Within r²SCAN on HSE06 geometries, chlorine at a substitutional site in diamond cubic Si (space group #227) (charge +2, spin 1/2, about C2v symmetry, nucleus: Si with 4 Si at 2.35 to 2.36 Å, 3.89 Å from the atom with the most spin, mean of 2 alike) (remark: the isotropic part lacks core polarization) is found to have an isotropic hyperfine interaction with the ²⁹Si nucleus of -8.61 MHz and a ²⁹Si dipolar hyperfine coupling T (A∥ = a_iso + 2T) of -0.85 MHz.
A complex of a boron atom occupying a carbon lattice site and a carbon-site vacancy in 4H-SiC (4H polytype, charge 0, spin 1/2, on the quasi-cubic site of C and the quasi-cubic site of C, about C1 symmetry, nucleus: Si with 3 C at 1.85 to 1.91 Å, with the most spin) was studied in r²SCAN on HSE06 geometries (remark: the isotropic part lacks core polarization), where its isotropic hyperfine interaction with the ²⁹Si nucleus equals -205 MHz and its ²⁹Si dipolar hyperfine coupling T (A∥ = a_iso + 2T) equals -24.4 MHz.